DFT results

Crystal, Space group, Case, Method, Result
BaSrGaGe, Amm2, -, r²SCAN+D3(BJ)-ATM+SOC, V/N 32 Å^3/atom
CaMgS2, P4/mmm, (001) plane strained biaxially by +2.4%, r²SCAN, total energy per atom referenced to zero strain 10.59 meV atom⁻¹; mean in-plane stress σ∥ (positive = tensile) 3.311 GPa